Computed values

Q: What does DFT (r2SCAN) give for ThMn4Ni3O12 [Im-3]?
A: The density is 6.85 g/cm³, the energy above competing phases is 96 meV/atom, the cohesive energy is 5.40 eV/atom and the states at Fermi level is 0.20 per eV per atom.

Q: What does DFT (PBE) give for BeNa2B6 [P4/mmm]?
A: The formation energy is 0.1 eV/atom.

Task: estimate the r2SCAN+rVV10 result for CaTe [F-43m].
Answer: shear modulus 4 GPa and Young's modulus 10 GPa

Task: estimate the DFT (r2SCAN) result for Hf4Ta2N5 [R-3m].
Answer: magnetic moment 0.0 μB/atom

Task: estimate the r2SCAN+rVV10 result for Y2CuSe3Br [P3m1].
Answer: formation energy -1.7 eV/atom

Q: What does DD-r2SCANH with spin-orbit coupling give for CuLaOS [P4/nmm]?
A: The calculated band gap is 3.1 eV.
Measurements on it find a band gap of 3.1 eV (ZrCuSiAs type, direct).

Q: What does DFT (PBE) give for Ta3CrO6 [P63/mcm]?
A: The largest atomic moment is 2.45 μB, the magnetisation is 0.00 T, the size of the spin polarisation at Fermi level is 0.0 % and the lead of parallel spins over the best other order is -7 meV per magnetic atom.

Task: estimate the DFT (r2SCAN) result for Ti5SiAs2 [Cmcm].
Answer: volume 16 Å³/atom